Calculated properties

CuSnBi (I4mm) was studied in r²SCAN+rVV10, where its theoretical electronic band gap equals 0.00 eV.
Within hybrid DFT (HSE06), GaCuS2 (R-3m) is found to have an average electron effective mass of 0.33 mₑ. In experiments on GaCuS2 (I-42d), the electron mass is 0.13 m_e (phase-shift-difference).
ordered Co2Si0.5Ge0.5 (Pmn2_1) was studied in TASK, where its electronic DOS in a window of about ±0.4 eV centered on the Fermi energy equals 0.783 states/eV per atom, its degree of spin polarisation around EF equals -49.39 % and its maximum atom-resolved spin moment equals 1.288 μ_B.
Within rVV10, Mn5FeCo4 (P4/mmm) is found to have an electronic DOS in a window of about ±0.2 eV centered on the Fermi energy of 0.909 states/eV per atom, a degree of spin polarisation around EF of 78.37 % and a maximum atom-resolved spin moment of 2.706 μ_B.
YFeIn5 (P4/mmm) was studied in WC (remark: not the ground state), where its net magnetization equals 0.19 μ_B/atom.
Within PET-OMat-S (machine-learned potential), K3SeO4F (I4/mcm) (+1.5% shear strain between [100] and [001]) is found to have an E_strain of 0.241 meV/atom and a τ of 0.284 GPa.
Within r²SCANh, MgGa2SnN4 (Amm2) (remark: doubtful: it includes the strain energy of another functional's geometry) is found to have a relative energy E_rel (reference: I-42m ordering) of 66.54 meV/atom.
zinc-blende ZnTe (sheared by +2.25% between the [110] and [001] axes) was studied in SG4, where its orientationally averaged effective hole mass (harmonic average) equals 0.199 mₑ, its E_strain equals 1.353 meV/atom and its τ equals 0.702 GPa. Experimentally, unstrained ZnTe (zincblende, F-43m) has a hole mass of 0.6 m_e.
Cs2ScI5 (P4/mmm) was studied in DFT-PBEsol, where its Hill shear modulus equals 4.30 GPa, its polycrystalline Young's modulus (Hill) equals 11.22 GPa, its elastic tensor component C11 equals 18.53 GPa, its elastic tensor component C12 equals 1.73 GPa and its elastic tensor component C13 equals 4.19 GPa.
L12 Pd3Sn (Pm-3m) (-1% biaxial strain in the (001) plane) was studied in DFT-PBEsol, where its E_strain equals 2.210 meV/atom and its mean in-plane stress σ∥ (positive = tensile) equals -2.232 GPa.
CS14 (R-3m) (at 2 GPa) was studied in HSE06+D3, where its theoretical minimum direct band gap equals 3.495 eV and its orientationally averaged effective hole mass (harmonic average) equals 2.204 mₑ.
In4PAsSb2 (Ama2) was studied in DFT-PBEsol, where its cell volume per atom equals 30.6 Å³/atom.
SbIn3S6 (P21/m) was studied in DFT (r2SCAN), where its average electron effective mass equals 0.47 mₑ.
Within DFT-PBEsol, Cd2Mg2SSe3 (P3m1) is found to have a minimum optical phonon frequency ω_min at the Γ point (imaginary modes negative) of 30.97 cm-1.
C10H10F6BrN2P (C2/m) was studied in HSE06+D3, where its D_calc equals 1.793 g/cm3, its ⟨dNN⟩ equals 1.255 angstrom, its cell parameter a equals 13.14 angstrom, its lattice parameter b equals 6.643 angstrom, its cell length c equals 8.364 angstrom and its cell angle beta (conventional cell) equals 103.6 °.
Pd3Fe7 (C2/m) was studied in HSE03, where its theoretical electronic band gap equals 0.00 eV.
Within PET-MAD-S 1.6 (machine-learned potential), Mo2N (P4_2/mnm) is found to have a formation energy per atom of -0.31 eV/atom. When Mo2N (phase not stated) is measured, the formation enthalpy is -19.5 kcal/mol, or -0.282 eV/atom (298.15 K, combustion calorimetry).
Within DFT (LDA), Sr4PbS5 (I4/mmm) is found to have a formation energy per atom of -2.11 eV/atom.
Within DFT (LDA), W4NiRhAl6 (P-3m1) is found to have an electronic DOS in a window of about ±0.4 eV centered on the Fermi energy of 0.384 states/eV per atom.
PbCr2O5 (P21/m) was studied in rMS-RPBEl (remark: not the ground state), where its maximum atom-resolved spin moment equals 1.887 μ_B.
Sc5Co4In (P4/mmm) was studied in DFT (r2SCAN), where its Hill shear modulus equals 59.70 GPa, its polycrystalline Young's modulus (Hill) equals 147.2 GPa, its elastic tensor component C11 equals 183.9 GPa, its elastic tensor component C12 equals 35.93 GPa, its elastic tensor component C13 equals 60.02 GPa and its elastic tensor component C33 equals 147.6 GPa.
Within DFT (LDA), Hf4Si2CP (P-3m1) is found to have an electronic DOS in a window of about ±0.2 eV centered on the Fermi energy of 0.537 states/eV per atom.
Within hybrid DFT (HSE06), Cs2Cu2Cd2Se3S (Cm) (+2.25% uniaxial strain parallel to [100]) is found to have a theoretical minimum direct band gap of 3.146 eV, an E_strain of 1.047 meV/atom and a uniaxial stress (tension positive) of 0.488 GPa.
Within hybrid DFT (HSE06), Ag2CuAu9 (C2/m) (remark: doubtful: it includes the strain energy of another functional's geometry) is found to have a formation energy per atom of -0.03 eV/atom.